[rev-vdW-DF2] one Ga atom filling a monovacancy 1.8 Å beneath the Ir(100) surface (remark: the real surface reconstructs, unlike this one): Δz of Ga from the topmost clean-surface atoms (positive outward) = -1.88 angstrom, Ga off-centering distance = 0.05 angstrom, Ga–Ir nearest-neighbour distance = 2.66 angstrom, Ga Bader charge = 0.88 e, greatest distance moved by a host atom = 0.04 angstrom
[rev-vdW-DF2] one Ga atom filling a monovacancy 2.1 Å beneath the Ru(0001) surface: Δz of Ga from the topmost clean-surface atoms (positive outward) = -2.08 angstrom, Ga off-centering distance = 0.02 angstrom, Ga–Ru nearest-neighbour distance = 2.61 angstrom, Ga Bader charge = 0.48 e, greatest distance moved by a host atom = 0.04 angstrom
[rev-vdW-DF2] Ga in place of one Cu atom 1.8 Å below the Cu(100) surface: Δz of Ga from the topmost clean-surface atoms (positive outward) = -1.71 angstrom, Ga off-centering distance = 0.04 angstrom, Ga–Cu nearest-neighbour distance = 2.54 angstrom, Ga Bader charge = 0.30 e, greatest distance moved by a host atom = 0.07 angstrom
[rev-vdW-DF2] Ga in place of one Al atom 4.1 Å below the Al/Co-terminated CoAl(110) surface: Δz of Ga from the topmost clean-surface atoms (positive outward) = -4.12 angstrom, Ga off-centering distance = 0.00 angstrom, Ga–Co nearest-neighbour distance = 2.44 angstrom, Ga–Al nearest-neighbour distance = 2.85 angstrom, Ga Bader charge = 0.17 e, greatest distance moved by a host atom = 0.02 angstrom